Calculated properties

MgAg<sub>6</sub>Al<sub>3</sub> (space group P2<sub>1</sub>/m), (0 0 1) facet | DFT (r2SCAN) | work function 4.3 eV
Sr<sub>4</sub>Ir<sub>6</sub>O<sub>19</sub> (space group I23), (1 0 0) facet | DFT (PBEsol) | work function 4.9 eV